Calculated properties

monoclinic NiMo3W2 [Cm, monoclinic]
functional: DFT-HSE06
average volume per atom: 15.0 Å³/atom

K3AsS4 [I-43m]
functional: DFT-PBEsol
ε(0): 8.4

Ba2PtCoSb2 [P-6m2]
functional: DFT-HSE06
remark: doubtful
ΔHf: -0.91 eV atom⁻¹

tetragonal La2Na2SbCl5 [I4/mmm, tetragonal], at 0.5 GPa
functional: GW (G₀W₀@r²SCAN)
calculated bandgap energy: 0.50 eV